Q: What does r2SCAN give for monoclinic BaO5SnZr (Cm, #8)?
A: The computed least direct gap is 3.32 eV.